- TiBi2Sb (Cmc21), on the lattice of HfBi2Sb: AM05 density of states within about 0.2 eV of the Fermi level 0.632 states/eV per atom
- orthorhombic IrPt₂CoAl₄ (Cmmm): hybrid DFT (HSE06) theoretical band gap 0.0 eV
- Mo4VSTe9 (Cm): GAM density of states within about 0.4 eV of the Fermi level 0.442 states/eV per atom
- orthorhombic Ag₅Si (Amm2): DFT (r2SCAN) theoretical band gap 0.0 eV
- trigonal ZrSn₂PtS₈ (P3m1): rev-vdW-DF2 theoretical smallest direct gap 1.157 eV
- MgPbSnSe3 (P3m1): MACE-MPA-0 (machine-learned potential) elastic constant C44 32.91 GPa, Poisson's ratio (Hill average) 0.306, longitudinal speed of sound in a polycrystal 3.588 km/s, transverse speed of sound in a polycrystal 1.897 km/s, elastic Debye temperature 212.2 K
- Rh2ZnPdBi8 (Cmmm): hybrid DFT (HSE06) density of states within about 0.4 eV of the Fermi level 0.346 states/eV per atom
- orthorhombic BaNiO₂ (Cmcm), +2.4% biaxial strain in the (100) plane: DFT (PBEsol) mean in-plane stress, positive in tension 4.081 GPa